clean Rh(111), Si atom (bonded to 4 Br) of intact adsorbed SiBr4, surface coverage 1.01 nm⁻² / r2SCAN+rVV10 (remark: at best metastable, as a reacted form is lower) / shortest bond length Si-Br: 2.20 Å / longest bond length Si-Br: 2.24 Å / height above the adsorbate-free surface's top heavy atom: 3.5 Å